crystal & theory & remark & result \\
\hline
gas-phase reaction ZnMe(NHiPr) → ZnHMe + HN=CMe2 & PBE0-D3(BJ) & - & magnitude of the imaginary frequency at the transition state 641 1/cm; R$_{TS}$(C-H) for bond breaking 1.669 Å; R$_{TS}$(Zn-N) for bond breaking 2.041 Å; internuclear distance of the partially formed Zn-H bond in the activated complex 1.674 Å \\
gas-phase reaction MoI4 + H2 → MoHI3 + HI & PBE0-D3(BJ) & - & magnitude of the imaginary frequency at the transition state 50 1/cm; H···H separation in the TS geometry for the bond undergoing cleavage 1.522 Å; R$_{TS}$(Mo-I) for bond breaking 3.593 Å; internuclear distance of the partially formed I-H bond in the activated complex 1.665 Å; internuclear distance of the partially formed Mo-H bond in the activated complex 1.681 Å \\
the gas-phase reaction Te(OtBu)2 → Te(OH)(OtBu) + Me2C=CH2 & PBE0-D3(BJ) & - & magnitude of the imaginary frequency at the transition state 1309 1/cm; R$_{TS}$(C-H) for bond breaking 1.277 Å; R$_{TS}$(O-C) for bond breaking 2.196 Å; internuclear distance of the partially formed O-H bond in the activated complex 1.360 Å \\
gas-phase reaction GeH3(OiPr) → GeH2 + iPrOH & PBE0-D3(BJ) & - & magnitude of the imaginary frequency at the transition state 1486 1/cm; R$_{TS}$(Ge-H) for bond breaking 1.612 Å; R$_{TS}$(Ge-O) for bond breaking 1.994 Å; internuclear distance of the partially formed O-H bond in the activated complex 1.382 Å \\
the gas-phase reaction MoCp(allyl)(CO)2 + H2 → MoCpH(CO)2 + propene & PBE0-D3(BJ) & - & magnitude of the imaginary frequency at the transition state 1477 1/cm; H···H separation in the TS geometry for the bond undergoing cleavage 1.001 Å; R$_{TS}$(Mo-C) for bond breaking 3.580 Å; internuclear distance of the partially formed C-H bond in the activated complex 1.496 Å; internuclear distance of the partially formed Mo-H bond in the activated complex 1.821 Å \\
gas-phase reaction Al(EtCp)(CH3)2 → Al(CH3)3 + cyclo[C(CH2)CHCHCHCH] & PBE0-D3(BJ) & a bond opens before this saddle, over an unknown barrier & magnitude of the imaginary frequency at the transition state 371 1/cm; C–C separation in the transition state of the bond undergoing scission 2.177 Å; r(Al···C) of the scissile bond in the transition structure 2.52 Å; aluminum-carbon distance in the activated complex (bond being formed) 2.14 Å \\
gas-phase reaction HfCp(NMe2)3 + HF → HfCpF(NMe2)2 + HNMe2 & PBE0-D3(BJ) & - & magnitude of the imaginary frequency at the transition state 211 1/cm; R$_{TS}$(F-H) for bond breaking 1.130 Å; R$_{TS}$(Hf-N) for bond breaking 2.195 Å; internuclear distance of the partially formed N-H bond in the activated complex 1.281 Å; internuclear distance of the partially formed Hf-F bond in the activated complex 2.992 Å \\
gas-phase reaction Nb(NMe2)5 + H2O → Nb(NMe2)4(OH) + HNMe2 & PBE0-D3(BJ) & - & magnitude of the imaginary frequency at the transition state 388 1/cm; R$_{TS}$(O-H) for bond breaking 1.090 Å; R$_{TS}$(Nb-N) for bond breaking 2.241 Å; internuclear distance of the partially formed N-H bond in the activated complex 1.472 Å; internuclear distance of the partially formed Nb-O bond in the activated complex 2.355 Å \\